DFT results

According to DFT (PBEsol), CdPd4Sc (F-43m, No. 216) (fixed ScCdNi4 cell) has a density of states within about 0.2 eV of the Fermi level of 0.305 states/eV per atom.
At the DFT (r2SCAN) level, K3H2F (Immm) (at 3 GPa) shows a volume of 18.6 Å³ per atom.